Computed values

a-InGaZnO4 cooled at a rate of 270 × 10¹² K/s, Zn atom (bonded to 4 O; 2.42 Å from the defect) (the lower in coupling of 2 such) at an O vacancy holding two H (charge +2; as one H on metal and a hydroxyl; the missing O was bonded to 2 Ga and 1 Zn; nearest metals Ga at 1.8 Å, Zn at 1.9 Å, Ga at 2.4 Å, In at 2.8 Å and Zn at 3.6 Å) | r2SCAN (remark: such values missed their lab check; a learned potential made the glass; includes a lasting rearrangement of the glass) | ⁶⁷Zn quadrupole coupling C_Q (eQV_zz/h) -14.3 MHz | asymmetry parameter η of the electric field gradient tensor 0.75